β-Si3N4, O substitutional on N, on the N site with 3 Si neighbours at a mean 1.73 Å, net spin 1 μB at charge 0 and 0 μB at charge -1; r²SCAN + one-dimensional multiphonon theory with HSE06 coupling (remark: one charge is never the lowest (negative U); such values missed their lab check badly, and real capture can be far faster); direct multiphonon electron capture cross-section at 300 K, charge state 0: 9e-17 cm²
gaseous SiF4(NH3), name: amminetetrafluorosilicon; binary-encounter-Bethe (BEB) theory on Hartree-Fock orbitals with an ωB97M-V threshold (remark: not checked against measurements; its ionization threshold is unsure); 200 eV total electron ionisation (EI) cross-section: 7.72 Å²; 500 eV total electron ionisation (EI) cross-section: 5.09 Å²; 1000 eV total electron ionisation (EI) cross-section: 3.24 Å²
O interstitial in 1:1:2 (In:Ga:Zn) amorphous In-Ga-Zn oxide, at a site where it rests at charge 0 as a peroxide ion, with O bonded to Ga at 2.13 Å, Zn at 2.16 Å, In at 2.22 Å, and O bonded to Ga at 1.91 Å, Zn at 2.10 Å, Zn at 2.11 Å; r2SCAN (remark: a learned potential made the glass; not checked against measurements, and a related check on crystals missed; a single hole may be bound too weakly; one site in one model); transition level ε(0/−) measured down from the CBM: 0.51 eV; transition level ε(0/−) measured from the VBM: 0.77 eV
WOCl adsorbed on W(110); RPBE//rev-vdW-DF2 (remark: the same calculation in rev-vdW-DF2 missed its lab check); ΔE_ads (negative for stable adsorption): -5.34 eV; reaction energy to form it from solid tungsten and gaseous HCl, H2O and H2: -1.95 eV
initially clean Mo(110) after adsorption of 14.3 Br atoms per nm², 0.84 nm² cell; r²SCAN+rVV10 (remark: a rebuilt layer, which a real surface needn't reach; from a provisional projection); ⟨ICOHP⟩ of intact Mo–Mo back bonds, before modification, surface Mo sites taking up 2 added Br: -2.27 eV; mean ICOHP of the intact Mo–Mo back bonds after modification, for surface Mo bonded to 2 added Br: -2.11 eV
Ti3AlC-electrode MIM stack, Ti3AlC(001)/a-HfO2/Ti3AlC(001); HSE06 (remark: one small model of the interface; run without spin); Bader electrons gained by the electrode per unit interface area: -3.32 per nm²
hydroxylated monoclinic HfO2(-111) surface (2.3 terminal OH/nm², 2.3 bridging OH/nm²), C atom (in C5H7O2; bonded to 3 H and C; one of 2 alike) of reacted acetylacetone (enol) (split into C5H7O2 (on Hf) and H (on O)), coverage 0.76 per nm²; r²SCAN ΔSCF on r²SCAN+rVV10 geometries (remark: not checked against measurements; other products may be lower); C 1s binding energy shift relative to C bonded to 3 H and C in gas-phase Hacac (1.50 Å from its heavy neighbor): -0.52 eV; initial-state part of the C 1s shift (relative to C bonded to 3 H and C in gaseous Hacac, 1.50 Å from its heavy neighbour): 0.58 eV; final-state (screening) part of the C 1s shift (relative to C bonded to 3 H and C in gaseous Hacac, 1.50 Å from its heavy neighbour): -1.10 eV
GaN (P6_3mc), wurtzite structure, in tension along [2-1-10], other stresses relaxed; r2SCAN; true tensile stress at 27.5% strain: 38.6 GPa